Within HSE06 hybrid DFT, Y on a lattice site (Y_C) in cubic C in Fd-3m (charge +2, spin 3/2, about C3v symmetry, nucleus: C with 3 C at 1.50 Å and 1 Y at 2.05 Å, 3.13 Å from the atom with the most spin) (remark: the ground state is unsure) is found to have a principal ¹³C hyperfine value (smallest in size) of -0.89 MHz, a principal ¹³C hyperfine value (middle in size) of -0.89 MHz, a principal ¹³C hyperfine value (largest in size) of 9.28 MHz and a core-polarization part of the isotropic ¹³C hyperfine coupling of -3.68 MHz.

C on O's site next to Sr on Hf's site in HfZrO4 in Pc (polar orthorhombic phase, Hf and Zr in alternate (001) planes, charge -1, spin 1/2, on the O site with 2 Hf and 1 Zr at a mean 2.11 Å, about C1 symmetry, nucleus: C with 1 O at 1.45 Å, 1 Zr at 2.17 Å, 2 Hf at 2.17 to 2.86 Å and 1 Sr at 2.61 Å, part of the defect and with the most spin) was studied in HSE06 hybrid DFT, where its principal ¹³C hyperfine value (smallest in size) equals -1.25 MHz, its principal ¹³C hyperfine value (middle in size) equals 5.74 MHz, its principal ¹³C hyperfine value (largest in size) equals 195 MHz and its core-polarization part of the isotropic ¹³C hyperfine coupling equals -73.8 MHz.

Within HSE06 hybrid DFT, C replacing O next to C replacing O (C_O–C_O) in polar orthorhombic HfO2 in Pca2_1 (charge +1, spin 1/2, on the O site with 4 Hf at a mean 2.18 Å and the O site with 4 Hf at a mean 2.18 Å, about C1 symmetry, nucleus: C with 1 C at 1.31 Å and 4 Hf at 2.26 to 2.86 Å, part of the defect, 1.31 Å from the atom with the most spin) (remark: the electron may be partly the host's own) is found to have a principal ¹³C hyperfine value (smallest in size) of -29.1 MHz, a principal ¹³C hyperfine value (middle in size) of -32.4 MHz, a principal ¹³C hyperfine value (largest in size) of 37.1 MHz and a core-polarization part of the isotropic ¹³C hyperfine coupling of -23.1 MHz.

Within HSE06 hybrid DFT, Al on Si's site next to a vacancy of C in 3C-SiC in F-43m (3C polytype, charge 0, spin 1/2, about Cs symmetry, nucleus: C with 4 Si at 1.88 to 1.90 Å, 1.9 Å from the atom with the most spin) is found to have a principal ¹³C hyperfine value (smallest in size) of 10.3 MHz, a principal ¹³C hyperfine value (middle in size) of 10.5 MHz, a principal ¹³C hyperfine value (largest in size) of 17.4 MHz and a core-polarization part of the isotropic ¹³C hyperfine coupling of -1.56 MHz.

Within HSE06 hybrid DFT, C replacing N next to C replacing N (C_N–C_N) in sinoite (Si2N2O) (charge 0, spin 1, about C1 symmetry, nucleus: C with 3 Si at 1.81 to 1.82 Å, part of the defect and with the most spin) is found to have a principal ¹³C hyperfine value (smallest in size) of 5.33 MHz, a principal ¹³C hyperfine value (middle in size) of 10.2 MHz, a principal ¹³C hyperfine value (largest in size) of 107 MHz and a core-polarization part of the isotropic ¹³C hyperfine coupling of -39.6 MHz.

Within HSE06 hybrid DFT, C replacing O next to Si replacing Ga (C_O–Si_Ga) in β-Ga2O3 in C2/m (charge 0, spin 1/2, on the Ga site with 4 O at a mean 1.84 Å and the O site with 3 Ga at a mean 1.87 Å, about C1 symmetry, nucleus: C with 1 Si at 1.77 Å and 2 Ga at 1.89 to 1.94 Å, part of the defect and with the most spin) is found to have a principal ¹³C hyperfine value (smallest in size) of 6.23 MHz, a principal ¹³C hyperfine value (middle in size) of 7.37 MHz, a principal ¹³C hyperfine value (largest in size) of 215 MHz and a core-polarization part of the isotropic ¹³C hyperfine coupling of -80.2 MHz.

C replacing Al next to C replacing Al (C_Al–C_Al) in alpha-Al2O3 (charge +3, spin 1/2, about C1 symmetry, nucleus: C with 3 O at 1.27 to 1.31 Å, part of the defect, 4.17 Å from the atom with the most spin) was studied in HSE06 hybrid DFT, where its principal ¹³C hyperfine value (smallest in size) equals -0.24 MHz, its principal ¹³C hyperfine value (middle in size) equals -0.29 MHz, its principal ¹³C hyperfine value (largest in size) equals 0.41 MHz and its core-polarization part of the isotropic ¹³C hyperfine coupling equals 0.01 MHz.